{"formula": "hydrogen-terminated silicon (110) surface with one H atom on each topmost Si", "case": "reaction Si-H* + Hf(MeCp)2Me(OMe) → Si-Hf(MeCp)2Me* + MeOH (Hf(MeCp)2Me(OMe) = methoxo(methyl)bis(methylcyclopentadienyl)hafnium), 1.25 nm² cell", "xc": "ωB97M-V//r²SCAN+rVV10", "remark": "r2SCAN+rVV10 missed its lab check on barriers; a lower path may exist; the saddle may be that of another motion", "energy barrier with respect to the adsorbed state [eV]": 2.23, "ETS relative to the separated reactants [eV]": 1.52}